Simulation summary

Task: estimate the PBE+D3(BJ) result for O$_{2}$SnZn (space group P4/nmm).
Answer: formation energy -1.21 eV/atom

Q: What does r²SCAN give for Ga$_{3}$N$_{2}$P (space group P3m1) (remark: doubtful: it includes the strain energy of another functional's geometry)?
A: The formation energy is -0.38 eV/atom.

Q: What does r2SCAN+D4 give for 6R-CaSi2 (space group R-3m) (remark: doubtful: it includes the strain energy of another functional's geometry)?
A: The formation energy is -0.42 eV/atom.
In experiments on it, the formation enthalpy is -151 kJ/mol (C12, 298 K).

Q: What does AM05 give for SrCd4La (space group F-43m) (remark: doubtful: it includes the strain energy of another functional's geometry)?
A: The formation energy is -0.34 eV/atom.

Q: What does r2SCAN+rVV10 give for ordered Sn$_{0.25}$Si$_{0.75}$O$_{2}$ (space group P3m1)?
A: The formation energy is -2.52 eV/atom.

Q: What does WC give for HfZrO4 (space group Cmmm) (remark: doubtful: it includes the strain energy of another functional's geometry)?
A: The formation energy is -3.60 eV/atom.

Q: What does optB88-vdW give for LaLu$_{2}$NbO$_{7}$ (space group Cmcm) (remark: doubtful: it includes the strain energy of another functional's geometry)?
A: The formation energy is -3.65 eV/atom.

Q: What does r²SCAN give for TaHfSi2 (space group P21/m)?
A: The formation energy is -0.64 eV/atom.